Computed values

r2SCAN+rVV10 run on dried amorphous SiO₂ surface with strained, exposed Si and a free OH density of 1.4 nm⁻², O atom (bonded to C and Si, and to Si of the surface) of intact adsorbed Si(OEt)4, coverage 0.69 per nm² (remark: one small patch, and a learned potential made the glass; the surface is metastable, as it has a lower form; at best metastable, as a reacted form is lower) finished: bond length O-C = 1.51 Å, bond length O-Si = 1.71 Å, bond length O-Si (to the surface) = 1.83 Å, height above the adsorbate-free surface's top heavy atom = 0.2 Å
r2SCAN+rVV10 run on pristine rhodium (111) substrate, O atom (bonded to C and Ti, and to Rh of the surface; one of 3 alike) of intact adsorbed Ti(OMe)4, coverage 1.01 per nm² finished: bond length O-C = 1.41 Å, bond length O-Ti = 2.01 Å, bond length O-Rh (to the surface) = 2.08 Å, height above the adsorbate-free surface's top heavy atom = 2.1 Å
r2SCAN+rVV10 run on clean AlN(101̄0), O atom (in C5H2F5O2; bonded to C, and to Al of the surface; accepting an H bond from O) of reacted hexafluoroacetylacetone (enol) (split into C5H2F5O2 (on Al and N) and F (on Al)), coverage 1.08 per nm² (remark: other products may be lower) finished: bond length O-C = 1.42 Å, bond length O-Al (to the surface) = 1.83 Å, hydrogen-bond length from H to its acceptor (accepted from O) = 1.66 Å, height above the adsorbate-free surface's top heavy atom = 1.7 Å
r2SCAN+rVV10 run on bare (0001)-oriented β-Si₃N₄ surface, O atom (bonded to C, and to Si of the surface; one of 2 alike) of intact adsorbed CoCp(CO)2, coverage 0.67 per nm² (remark: the surface is metastable, as it has a lower form) finished: bond length O-C = 1.37 Å, bond length O-Si (to the surface) = 1.69 Å, height above the adsorbate-free surface's top heavy atom = 1.1 Å
r2SCAN+rVV10 run on clean (11̄02)-oriented α-Al₂O₃ surface, O atom (bonded to C, and to Al of the surface) of intact adsorbed acetic acid, coverage 0.82 per nm² (remark: at best metastable, as a reacted form is lower) finished: bond length O-C = 1.29 Å, bond length O-Al (to the surface) = 1.85 Å, height above the adsorbate-free surface's top heavy atom = 1.3 Å
r2SCAN+rVV10 run on pristine platinum (111) substrate, O atom (in CO; bonded to C) of the adsorbed product of the step CoCp(CO)2 → Co(C5H5)(CO)* + CO*, coverage 0.94 per nm² (remark: not fully relaxed in its magnetic state; the product may have lower forms) finished: bond length O-C = 1.17 Å, height above the adsorbate-free surface's top heavy atom = 2.8 Å
r2SCAN+rVV10 run on hydroxyl-covered monoclinic HfO₂(1̄11) with OH densities of 2.3 nm⁻² (terminal) and 2.3 nm⁻² (bridging), O atom (bonded to C and Hf, and to Hf of the surface; one of 2 alike) of intact adsorbed Hf(OtBu)4, coverage 0.57 per nm² finished: bond length O-C = 1.47 Å, bond length O-Hf = 2.14 Å, bond length O-Hf (to the surface) = 2.27 Å, height above the adsorbate-free surface's top heavy atom = 0.6 Å
RPBE at r2SCAN's lattice run on 4H-SiC (P63mc), Mg on Si's site next to interstitial O, 4H polytype, charge +1, Cs symmetry finished: bond length O-C (at the defect) = 1.330 Å
r2SCAN+rVV10 run on bare Ge(100), with buckled dimers (p(2×2)), O atom (bonded to C and Si, and to Ge of the surface) of intact adsorbed Si(OEt)4, coverage 0.78 per nm² finished: bond length O-C = 1.47 Å, bond length O-Si = 1.68 Å, bond length O-Ge (to the surface) = 2.11 Å, height above the adsorbate-free surface's top heavy atom = 1.2 Å
r2SCAN+rVV10 run on hydroxylated (001) face of anatase-phase TiO₂ bearing 4.7 terminal OH groups per square nanometer, O atom (in C2H3O2; bonded to C, and to Ti of the surface) of the adsorbed product of the step OH* + AcOH → OAc* + H2O, coverage 0.78 per nm² (remark: the real surface's full reconstruction is left out; the product may have lower forms) finished: bond length O-C = 1.31 Å, bond length O-Ti (to the surface) = 1.86 Å, height above the adsorbate-free surface's top heavy atom = 0.0 Å